At the transition-state theory on optB88-vdW//r2SCAN+rVV10 level, the reaction [C4H7O2]* + MoCl5 → Cl* + [C4H7O2]MoCl4* at a full inhibitor layer of butanoic acid (bound by nPrCOOH → C4H7O2* + ½ H2; 5.6 per nm²) on clean TiN (100) facet (1.78 nm² cell, gas at 10 Pa) (remark: not checked against measurements; each molecule is taken to wait as the bound ion; from a constrained structure, not a true saddle; the adsorbed precursor is ionized, so this holds only at about one per cell; the final products' energy is unknown; with estimated vibrations) shows a log10 of the net rate per site in s⁻¹ at 250 °C, ignoring competing reactions of -24.5, a log10 of the net rate per site in s⁻¹ at 400 °C, ignoring competing reactions of -18.4 and a log10 of the net rate per site in s⁻¹ at 550 °C, ignoring competing reactions of -15.4.
At the transition-state theory on rev-vdW-DF2//r2SCAN+rVV10 level, the reaction O-H* + Ir(MeCp)(chd) → O-Ir(chd)* + MeCpH (Ir(MeCp)(chd) = (1,3-cyclohexadiene)(methylcyclopentadienyl)iridium) at a full inhibitor layer of (dimethylamino)trimethylsilane (bound by SiMe3(NMe2) + H* → SiC3H9* + C2H7N; 2.8 per nm²) on amorphous SiO2 surface with an OH density of 4.1 nm⁻² (1.45 nm² cell, gas at 10 Pa) (remark: not checked against measurements; from a constrained structure, not a true saddle; one patch of a glass that a learned potential made; the final products' energy is unknown; the slab has a lower form; with estimated vibrations) shows a log10 of the net rate per site in s⁻¹ at 150 °C, ignoring competing reactions of -43.0, a log10 of the net rate per site in s⁻¹ at 250 °C, ignoring competing reactions of -35.0 and a log10 of the net rate per site in s⁻¹ at 350 °C, ignoring competing reactions of -29.5.
At the transition-state theory on optB88-vdW//r2SCAN+rVV10 level, the reaction WOCl4 → WOCl3* + Cl* at a full inhibitor layer of aniline (bound by aniline → C6H6N* + ½ H2; 2.7 per nm²), less one molecule per cell, on clean (110) surface of tungsten (1.48 nm² cell, gas at 10 Pa) (remark: not checked against measurements; an unconfirmed saddle; the product can fall back, so it assumes a further step that takes 1 s; with estimated vibrations) shows a log10 of the net rate per site in s⁻¹ at 250 °C, ignoring competing reactions of 0.8, a log10 of the net rate per site in s⁻¹ at 400 °C, ignoring competing reactions of 0.6 and a log10 of the net rate per site in s⁻¹ at 550 °C, ignoring competing reactions of 0.5.
According to transition-state theory on r2SCAN+rVV10, the reaction O-[C6H12BO2]* + MoCl5 → O-MoCl4* + [C6H12BO2]Cl at a full inhibitor layer of pinacolborane (bound by HBpin + H* → BC6H12O2* + H2; 2.7 per nm²), less one molecule per cell, on amorphous Al2O3 surface with an OH density of 7.2 nm⁻² (1.11 nm² cell, gas at 10 Pa) (remark: not checked against measurements; an unconfirmed saddle; one patch of a glass that a learned potential made; the slab has a lower form; with estimated vibrations) has a log10 of the net rate per site in s⁻¹ at 250 °C, ignoring competing reactions of 1.2, a log10 of the net rate per site in s⁻¹ at 400 °C, ignoring competing reactions of 0.6 and a log10 of the net rate per site in s⁻¹ at 550 °C, ignoring competing reactions of 0.3.
According to transition-state theory on r2SCAN+rVV10, the reaction C6H6N* + H* → aniline at a full inhibitor layer of aniline (bound by aniline + NH2* → C6H6N* + NH3; 3.8 per nm²) on aminated m-HfO2(001) with 3.8 bridging NH2/nm² and 3.8 bridging OH/nm² (1.06 nm² cell) (remark: this method missed its lab check on layers' densities and losses; the slab has a lower form) has a log10 of the net rate per site in s⁻¹ at 150 °C, ignoring competing reactions of -1.4, a log10 of the net rate per site in s⁻¹ at 250 °C, ignoring competing reactions of 2.3, a log10 of the net rate per site in s⁻¹ at 350 °C, ignoring competing reactions of 4.8 and a log10 of the net rate per site in s⁻¹ at 450 °C, ignoring competing reactions of 6.6.
At the transition-state theory on rev-vdW-DF2//r2SCAN+rVV10 level, the reaction Ru(acac)3 → C15H20O6Ru* + H* (by C-H scission; Ru(acac)3 = tris(acetylacetonato)ruthenium) at a full inhibitor layer of bis(dimethylamino)dimethylsilane (bound by SiMe2(NMe2)2 → SiC6H17N2* + ½ H2; 1.9 per nm²) on clean (0001) surface of ruthenium (1.57 nm² cell, gas at 10 Pa) (remark: not checked against measurements; assumes that the H is carried off; with estimated vibrations) shows a log10 of the net rate per site in s⁻¹ at 150 °C, ignoring competing reactions of -3.6, a log10 of the net rate per site in s⁻¹ at 250 °C, ignoring competing reactions of -4.2 and a log10 of the net rate per site in s⁻¹ at 350 °C, ignoring competing reactions of -4.6.
At the transition-state theory on optB88-vdW//r2SCAN+rVV10 level, the reaction [C3H4F3S]* + MoCl5 → Cl* + [C3H4F3S]MoCl4 at a full inhibitor layer of CF3C2H4SH (bound by CF3C2H4SH → C3H4SF3* + ½ H2; 5.9 per nm²) on clean (110) surface of molybdenum (1.54 nm² cell, gas at 10 Pa) (remark: not checked against measurements; a structure isn't fully relaxed; from a constrained structure, not a true saddle; the final products' energy is unknown; the top may be a constrained point on the way into the layer; with estimated vibrations) shows a log10 of the net rate per site in s⁻¹ at 250 °C, ignoring competing reactions of -49.5, a log10 of the net rate per site in s⁻¹ at 400 °C, ignoring competing reactions of -38.7 and a log10 of the net rate per site in s⁻¹ at 550 °C, ignoring competing reactions of -31.7.
At the transition-state theory on r2SCAN+rVV10 level, the reaction HfCl4 → HfCl3* + Cl* at a full inhibitor layer of 1-hexene (bound by BuCHCH2 → C6H11* + ½ H2; 2.7 per nm²), less one molecule per cell, on clean (111) surface of copper (1.48 nm² cell, gas at 10 Pa) (remark: not checked against measurements; the inhibitors move aside, over an unknown barrier; the product can fall back, so it assumes a further step that takes 1 s; with estimated vibrations) shows a log10 of the net rate per site in s⁻¹ at 150 °C, ignoring competing reactions of -1.4, a log10 of the net rate per site in s⁻¹ at 250 °C, ignoring competing reactions of -0.9 and a log10 of the net rate per site in s⁻¹ at 350 °C, ignoring competing reactions of -1.2.
According to transition-state theory on optB88-vdW//r2SCAN+rVV10, the reaction C5H7O2* + H* → Hacac at a full inhibitor layer of acetylacetone (enol) (bound by Hacac + OH* → C5H7O2* + H2O; 2.5 per nm²) on OH-terminated disordered RuO2 layer on Ru(0001) at 3.8 OH/nm², modelling native ruthenium oxide (1.57 nm² cell) (remark: r2SCAN+rVV10 missed its lab check on layers' densities and losses; a higher saddle may lie on the way; a structure isn't fully relaxed; its electronic state is in doubt; one patch of a glass that a learned potential made; other bonds change too; the loss may only thin the layer) has a log10 of the net rate per site in s⁻¹ at 150 °C, ignoring competing reactions of -14.3, a log10 of the net rate per site in s⁻¹ at 250 °C, ignoring competing reactions of -8.0, a log10 of the net rate per site in s⁻¹ at 350 °C, ignoring competing reactions of -4.1 and a log10 of the net rate per site in s⁻¹ at 450 °C, ignoring competing reactions of -1.5.
According to transition-state theory on r2SCAN+rVV10, the reaction Ru(EtCp)(NC4H4) → Ru(NC4H4)* + EtCp* (Ru(EtCp)(NC4H4) = (ethylcyclopentadienyl)(pyrrolyl)ruthenium) on bare c-TaN(100) (distorted) (1.54 nm² cell, gas at 10 Pa) (remark: this method missed its lab check on sticking probabilities; a higher saddle may lie on the way; a structure isn't fully relaxed; crowded by its periodic images; its electronic state is in doubt; the adsorbed molecule has a nearly broken bond; the ideal slab's distortion is peculiar to this cell; the product can fall back, so it assumes a further step that takes 1 s; with estimated vibrations) has a log10 of the net rate per site in s⁻¹ at 150 °C, ignoring competing reactions of -6.3, a log10 of the net rate per site in s⁻¹ at 250 °C, ignoring competing reactions of -5.1, a log10 of the net rate per site in s⁻¹ at 350 °C, ignoring competing reactions of -4.3 and a log10 of the net rate per site in s⁻¹ at 450 °C, ignoring competing reactions of -3.7.